Simulation summary

According to DFT-PBE, rutile SnO2 in P42/mnm (+1.5% biaxial strain in the (001) plane, other dimensions held) has a lowest zone-centre optic mode frequency (negative when imaginary) of 124.5 cm^-1.

According to DFT-PBE, hexagonal AsBiNa<sub>6</sub> in P-6m2 has a lowest zone-centre optic mode frequency (negative when imaginary) of 44.37 cm^-1.

At the MACE-MPA-0 (machine-learned potential) level, a two-dimensional (2D) nanosheet of GaSe (uniaxially strained in-plane by +3%, normal to a shortest lattice vector) shows a lowest zone-centre optic mode frequency (negative when imaginary) of 55.49 cm^-1.

According to DFT (LDA), orthorhombic As<sub>2</sub>In<sub>3</sub>P in Imm2 has a lowest zone-centre optic mode frequency (negative when imaginary) of 52.63 cm^-1.

According to DFT-r2SCAN, rhombohedral Cd<sub>4</sub>KP<sub>3</sub> in R-3m has a lowest zone-centre optic mode frequency (negative when imaginary) of 41.43 cm^-1.

At the DFT-PBE level, orthorhombic ordered InP<sub>0.25</sub>As<sub>0.75</sub> in Pmm2 ((001)-plane biaxial strain: +2.4%) shows a lowest zone-centre optic mode frequency (negative when imaginary) of 49.88 cm^-1.

At the DFT-PBE level, trigonal SSn<sub>3</sub>Te<sub>2</sub> in P-3m1 shows a lowest zone-centre optic mode frequency (negative when imaginary) of -63.53 cm^-1.

At the MACE-MPA-0 (machine-learned potential) level, orthorhombic Hf<sub>2</sub>O<sub>6</sub>PbSr in Amm2 shows a lowest zone-centre optic mode frequency (negative when imaginary) of -29.10 cm^-1.

At the MACE-MPA-0 (machine-learned potential) level, tetragonal C<sub>2</sub>Co<sub>3</sub>Cu<sub>3</sub>Mg<sub>2</sub> in P-4m2 shows a lowest zone-centre optic mode frequency (negative when imaginary) of 64.62 cm^-1.

At the PET-OMAD-S (machine-learned potential) level, tetragonal CaPbS<sub>2</sub> in P4/mmm shows a lowest zone-centre optic mode frequency (negative when imaginary) of 65.69 cm^-1.

At the DFT-PBE level, a two-dimensional (2D) nanosheet of ClInPTa (biaxial in-plane strain ε = +1.5%) shows a lowest zone-centre optic mode frequency (negative when imaginary) of 24.20 cm^-1.

At the DFT-PBE level, rhombohedral Al<sub>5</sub>As<sub>2</sub>N<sub>2</sub>P in R3m shows a lowest zone-centre optic mode frequency (negative when imaginary) of 54.35 cm^-1.

According to DFT-PBE, rhombohedral In<sub>3</sub>O<sub>6</sub>Sc in R3 has a lowest zone-centre optic mode frequency (negative when imaginary) of 125.8 cm^-1.

According to MACE-MPA-0 (machine-learned potential), orthorhombic CuSeTeV in Pmm2 (remark: doubtful: it relaxed to a cell whose proportions differ from the given one's by over 8%) has a lowest zone-centre optic mode frequency (negative when imaginary) of 44.72 cm^-1.

At the DFT-PBE level, rhombohedral BaF<sub>6</sub>Ge in R-3m ((0001)-plane biaxial strain: +0.8%) shows a lowest zone-centre optic mode frequency (negative when imaginary) of 40.86 cm^-1.

At the MACE-MPA-0 (machine-learned potential) level, orthorhombic GeSi<sub>4</sub>Ta<sub>2</sub>W in Pmm2 shows a lowest zone-centre optic mode frequency (negative when imaginary) of -59.62 cm^-1.

At the MACE-MPA-0 (machine-learned potential) level, AuYO2 in P3m1 (remark: doubtful) shows a lowest zone-centre optic mode frequency (negative when imaginary) of -32.64 cm^-1.

According to GFN1-xTB (tight binding), In5P2As3 in Imm2 (+2% biaxial strain in the (010) plane, other dimensions held) has a lowest zone-centre optic mode frequency (negative when imaginary) of 30.76 cm^-1.

According to PET-OMat-S+D3(BJ) (machine-learned potential), rhombohedral N<sub>2</sub>SiZn in R3m has a lowest zone-centre optic mode frequency (negative when imaginary) of 171.1 cm^-1.

According to MACE-MPA-0+D3(BJ) (machine-learned potential), hexagonal ordered InGa<sub>0.5</sub>Al<sub>0.5</sub>O<sub>3</sub> in P-6m2 has a lowest zone-centre optic mode frequency (negative when imaginary) of 87.37 cm^-1.

At the DFT-r2SCAN level, beta-AlLi shows a lowest zone-centre optic mode frequency (negative when imaginary) of 274.1 cm^-1.

According to DFT-r2SCAN, wolframite-type NiO<sub>4</sub>W (remark: not the ground state) has a lowest zone-centre optic mode frequency (negative when imaginary) of 96.27 cm^-1.

At the DFT-r2SCAN level, hexagonal NSc in P6<sub>3</sub>mc (using the InN cell parameters) shows a lowest zone-centre optic mode frequency (negative when imaginary) of 175.0 cm^-1.

According to DFT-PBE, tetragonal Ge<sub>3</sub>Si<sub>2</sub>Sn in I-4m2 (biaxially strained by +1.5% in the (001) plane, cell otherwise fixed) has a lowest zone-centre optic mode frequency (negative when imaginary) of 65.08 cm^-1.

According to DFT-PBEsol, hcp Ru in P63/mmc (+2.25% shear strain between [0001] and [1-100]) has a lowest zone-centre optic mode frequency (negative when imaginary) of 199.4 cm^-1.

At the MACE-MPA-0 (machine-learned potential) level, wurtzite AsGa ((0001)-plane biaxial strain: +3%) shows a lowest zone-centre optic mode frequency (negative when imaginary) of 58.63 cm^-1.

According to DFT-PBEsol, Co4SiGe3 in R3 has a lowest zone-centre optic mode frequency (negative when imaginary) of 155.0 cm^-1.

According to DFT-PBE, SrSnO3 in I4/mcm (on the lattice of SrTiO3) has a lowest zone-centre optic mode frequency (negative when imaginary) of -115.3 cm^-1, a mean high-frequency relative permittivity of 4.067, a static refractive index n(0) averaged over directions of 2.017 and a signed birefringence (n<sub>ε</sub> − n<sub>ω</sub>) of 0.022.

According to DFT-PBE, pyrite-type As<sub>2</sub>Ni in Pa-3 has a lowest zone-centre optic mode frequency (negative when imaginary) of 98.24 cm^-1.

At the DFT-PBEsol level, trigonal Ta<sub>2</sub>Ti in P-3m1 shows a lowest zone-centre optic mode frequency (negative when imaginary) of 86.57 cm^-1.

According to DFT-PBE, orthorhombic ordered BaZr<sub>0.5</sub>Ti<sub>0.5</sub>O<sub>3</sub> in Amm2 has a lowest zone-centre optic mode frequency (negative when imaginary) of 81.42 cm^-1.

According to DFT-PBE, a two-dimensional (2D) nanosheet of Cl<sub>2</sub>Ni has a lowest zone-centre optic mode frequency (negative when imaginary) of 163.8 cm^-1.